1. CsRbO (space group F-43m): DFT (r2SCAN) density 4.60 g/cm³, energy above competing phases 44 meV/atom, cohesive energy 2.47 eV/atom
2. antiperovskite InSc3N (space group Pm-3m, #221): DFT (r2SCAN) net magnetic moment 0.00 μB/atom